Sr2CN2F2 (space group P-3m1), (11-20) surface plane, film thickness 8.0 Å | r2SCAN | surface energy: 0.61 J/m2